DFT results

| crystal | case | method | remark | zone-folding-corrected conduction-band group velocity relative to the undoped band's, at the Fermi level that one electron per dopant would give | unfolded conduction-band spectral weight at the Fermi level expected for one electron per dopant [%] | Sn-derived fraction of the conduction band (CB) at the nominal Fermi level for one electron per impurity [%] | projected weight of the undoped conduction band on the atom to be replaced, at the level one electron per dopant would reach [%] |
|---|---|---|---|---|---|---|---|
| 3C-SiC (F-43m) with Sn on 3.12% of the C sites (1.5×10²¹ cm⁻³) | periodic array of neutral dopants, at the undoped r2SCAN lattice, no spin-orbit coupling | DFT (r2SCAN) | not checked against measurements | 1 | 83 | 4.6 | 0.9 |
| Si3Ge (P-4m2) with Sn on 2.08% of the Ge sites (2.5×10²⁰ cm⁻³) | ordered alloy, periodic array of neutral dopants, at the undoped r2SCAN lattice, no spin-orbit coupling | DFT (r2SCAN) | not checked against measurements | 1 | 100 | 1.0 | 0.9 |